Compound & Space group & Functional & Result \\
\hline
rhombohedral Sc8PTe3S3 & #166 & r²SCAN & bulk modulus B_0 75 GPa \\
monoclinic Ba2Sn3S8 & #12 & r2SCAN+rVV10 & Ba 5p PDOS per atom integrated over occupied states 6.0; Ba 5p-band center vs. VBM (occupied states) -11.93 eV; Sn 5s PDOS per atom integrated over occupied states 1.2; Sn 5s-band center vs. VBM (occupied states) -7.71 eV; Sn 5p PDOS per atom integrated over occupied states 2.0; S 3p PDOS per atom integrated over occupied states 4.8 \\